Computed values

Task: estimate the r2SCAN ΔSCF on r2SCAN+rVV10 geometries result for a C atom (bonded to 3 H and Si; one of 3 alike) of intact adsorbed SiMe3(NMe2) on F-covered α-cristobalite SiO2(101) (F coverage = 4.9 nm⁻²) (θ = 0.61 nm⁻²) (remark: its lab check passed, but had no case like this).
Answer: BE(C 1s) relative to E_vac of the surface prior to adsorption (single-line experimental calibration) 290.44 eV

Task: estimate the PBEsol ΔSCF on r2SCAN+rVV10 geometries result for a C atom (in C11H13Hf; bonded to H, 2 C and Hf; one of 10 alike) of reacted HfCp2Me2 (split into C11H13Hf (on O) and CH3 (on Ru)) on (0001) face of ruthenium with 25% of its hcp hollows filled by oxygen in a 2×2 superstructure (θ = 0.99 nm⁻²) (remark: its lab check passed, but had no case like this; other products may be lower).
Answer: C 1s BE (vs. E_F, one-point calibration to experiment) 284.69 eV

Task: estimate the RPBE ΔSCF on r2SCAN+rVV10 geometries result for a C atom (in C6H6N; bonded to H and 2 C, and to W of the surface; C-C 1.43 to 1.46 Å, C-surface W 2.49 Å) of the adsorbed product of the step aniline → NHPh* + H* (aniline dissociates at a bond to H) on clean W(110) surface (θ = 0.88 nm⁻²) (remark: its lab check passed, but had no case like this; the product may have lower forms).
Answer: C 1s BE (vs. E_F, one-point calibration to experiment) 284.50 eV

Q: What does r2SCAN ΔSCF on r2SCAN+rVV10 geometries give for a C atom (in CH2O2; bonded to H and 2 O, and to Si of the surface) of reacted HCOOH (inserted into a surface Si-Si bond) on Si(100)-(2×1), with one Cl on each dimer atom (coverage 0.85 per nm²) (remark: other products may be lower)?
A: The BE(C 1s) relative to E_vac of the surface prior to adsorption (single-line experimental calibration) is 292.48 eV.

Q: What does r2SCAN ΔSCF on r2SCAN+rVV10 geometries give for a C atom (in C6H16HfN2; bonded to 3 H and C; C-C 1.53 Å) of the adsorbed product of the step O-H* + O-Hf(NEtMe)3* → (O)2Hf(NEtMe)2* + HNEtMe (earlier: Hf(NEtMe)4 binds at O-H and loses NEtMe as HNEtMe) on (-111)-oriented monoclinic HfO2 after surface hydroxylation (2.3 × 10¹⁴ terminal and 2.3 × 10¹⁴ bridging OH groups/cm²) (θ = 0.76 nm⁻²) (remark: its lab check passed, but had no case like this; the product may have lower forms)?
A: The BE(C 1s) relative to E_vac of the surface prior to adsorption (single-line experimental calibration) is 289.52 eV.

Q: What does RPBE ΔSCF on r2SCAN+rVV10 geometries give for a C atom (bonded to 3 H and In, and to Mo of the surface) of intact adsorbed InMe3 on clean Mo(110) surface (θ = 0.89 nm⁻²) (remark: its lab check passed, but had no case like this; partly dissociated, with a bond stretched by over 18%; at best metastable, as a reacted form is lower)?
A: The C 1s BE (vs. E_F, one-point calibration to experiment) is 283.20 eV.

Q: What does r2SCAN ΔSCF on r2SCAN+rVV10 geometries give for a C atom (bonded to 3 H and C; C-C 1.48 Å) of intact adsorbed acetone on non-crystalline Al2O3 carrying 7.2 OH per nm² of surface (θ = 0.90 nm⁻²) (remark: one small patch, and a learned potential made the glass; the surface is metastable, as it has a lower form)?
A: The BE(C 1s) relative to E_vac of the surface prior to adsorption (single-line experimental calibration) is 290.73 eV.